CdBaSeSO₈ (P1) by r2SCAN => average volume per atom 14.1 Å³/atom
ordered MgSe₀.₅Te₀.₅(10-10) surface (R-3m), slab thickness = 10.4 Å by MS2 => EA 3.75 eV
VNbO₅ (P2₁/m) by HSE06+D3 => ρ 4.311 g cm⁻³, average distance from each atom to its closest neighbor 1.740 Å, a 6.450 Å, b-axis length 3.651 Å, c-axis lattice parameter 7.324 Å, β (conventional cell) 89.57 deg
GaSiO3 (P-31m) by HSE06 => a 4.653 Å, c-axis lattice parameter 6.104 Å, ρ 4.230 g cm⁻³, average distance from each atom to its closest neighbor 1.801 Å, shortest interatomic distance d_min 1.773 Å
Ga2Ti2O7 (P21/c) by r2SCAN+D3(BJ)-ATM => calculated smallest valence-to-conduction band gap at the same k-point 3.763 eV
Pd₃MoHf₄(110) surface (P4/mmm), slab thickness = 11.5 Å by r2SCAN+SOC (remark: doubtful: it includes the strain energy of another functional's geometry) => E_surf 1.85 J/m2
AlYCO (P6₃mc), neutral O-site vacancy, 32-atom host supercell, chemical potentials taken from the elemental phases by r2SCAN+D3(BJ)-ATM => defect formation energy 6.63 eV
Au₂Ti (I4/mmm), Si-for-Au substitution, 1 out of 18 by PBEsol => substitutional energy 1.10 eV
Sn₃GeSi₂ (Cm), As-for-Sn substitution (site 2 of 6), 1 out of 18 by LDA => calculated HOMO-LUMO gap 0.000 eV
Al₂ZnNiIr₂Zr₃(010) surface (Amm2), slab thickness = 18.3 Å by r2SCAN => electron work function 4.01 eV
2H-TaS2 (P63/mmc), O substituting for S, 1 in 16 by HSE06+D3(BJ) (remark: doubtful: it includes the strain energy of another functional's geometry) => substitutional energy -1.41 eV
Sr4FeCo3N8 (Cm) by PET-OMat-S (machine-learned potential) => average volume per atom 14.1 Å³/atom